{"compound": "bixbyite indium(III) oxide", "system": "Mo–vacancy complex (Mo_In–Va_In), at In sites with 6 O neighbors (average 2.19 Å) and 6 O neighbors (average 2.19 Å), spin moment 1 μB in the +3 charge state and 0 μB in the +2 charge state", "method": "HISS + one-dimensional multiphonon theory with HSE06 coupling", "remark": "one charge is never the lowest (negative U); a lower electronic state was found; other routes probably dominate; such values missed their lab check badly, and real capture can be far faster", "direct multiphonon capture cross-section at 300 K (electron capture at charge +3) [cm²]": 3.7e-15}
{"compound": "A-type lanthana", "system": "Sn on the La site (Sn_La), N↑ − N↓ equivalent to 0 μB at q = -1 and 1 μB at q = -2, higher-lying local minimum at q = -1", "method": "r2SCAN", "remark": "one charge is never the lowest (negative U); one charge would lose its carrier to a band", "mass-weighted displacement ΔQ between the charge states (-1/-2) [amu^½ Å]": 8.97, "largest displacement of an atom between the charge states (-1/-2) [Å]": 0.59}
{"compound": "slab model of the tetragonal Hf0.5Zr0.5O2 (110) surface (P42/nmc, free-standing, 6 cation layers)", "system": "indexed with a = 3.6 Å, b = 3.6 Å, c = 5.2 Å, alternating Hf/Zr layers, coverage of 3 H2O per 26 Å² surface cell on each side", "method": "HSE06 on r2SCAN+rVV10 geometries", "remark": "not checked against measurements; the bare film is only metastable; some molecules are loosely bound and turn easily; sensitive to the arrangement of H", "change in ionisation energy from the bare film (from the bulk band edge, mean of both faces) [eV]": -1.97}
{"compound": "zero-bias MIM junction of FE Hf0.5Zr0.5O2(001) (Pca2_1) with W(110) on both sides", "system": "8 cation planes thick, ordered alloy, bcc W strained to fit the film, single domain, polarization counted from cubic fluorite, with Si in place of all the outermost cations at its top interface", "method": "TASK on r2SCAN+rVV10 geometries", "remark": "not checked against measurements; an interface reacted", "difference between the polarities in the two interfaces' mean electron barrier (polarized up minus down) [eV]": -0.60}
{"compound": "pristine GaN(10-10) after adsorption of 2.0 HBr/nm²", "system": "0.99 nm² surface cell", "method": "RPBE//r2SCAN+rVV10", "shift of the vacuum level from the unmodified surface (against the potential deep in the slab) [eV]": 0.77}
{"compound": "monoclinic zirconium dioxide", "system": "Cl–Si complex (Cl_O–Si_Zr), charge 0, spin 1/2, on the O site with 3 Zr at a mean 2.09 Å, about C1 symmetry, nucleus: Zr with 6 O at 2.11 to 2.30 Å and 1 Cl at 2.54 Å, with the most spin", "method": "DD-PBE0 on HSE06 geometries", "remark": "hardly checked against measurements for such a metal; this charge is never the stable one; the orbital term is left out, and may be large; the isotropic part lacks core polarization", "axial ⁹¹Zr hyperfine coupling b (A∥ = a + 2b) [MHz]": -10.8}
{"compound": "a-In–Ga–Zn–O with cation ratio In:Ga:Zn = 3:1:1", "system": "In atom (neighbours O at 2.10, 2.12, 2.16, 2.16, 2.18 and 2.59 Å; nearest metal Zn at 2.90 Å; 2.96 Å from the defect) at interstitial H (charge +1; as a hydroxyl; nearest metals Ga at 2.4 Å, Zn at 2.4 Å, Zn at 2.7 Å, In at 3.0 Å and In at 3.2 Å)", "method": "r2SCAN", "remark": "not checked against measurements; a learned potential made the glass; without the cell's charged background, about 0.2 eV higher per unit of positive charge; with the core hole its sign may differ", "initial-state In 1s binding-energy shift (relative to its element's mean in the defect-free film) [eV]": -0.22, "initial-state In 1s binding-energy shift (relative to the same atom without the defect) [eV]": 0.28}
{"compound": "monoclinic HfO2(-111) fluorinated to 18.3 F atoms/nm²", "system": "C atom (bonded to O and Co; C-O 1.14 Å, C-Co 1.73 Å) of intact adsorbed CoCp(CO)2, coverage = 0.76/nm2", "method": "PBEsol ΔSCF on r2SCAN+rVV10 geometries", "remark": "its lab check passed, but had no case like this; the surface is metastable, as it has a lower form; a bond of the surface opens", "core-level C 1s binding energy (from the vacuum level of the adsorbate-free surface, calibrated to one measured line) [eV]": 293.20}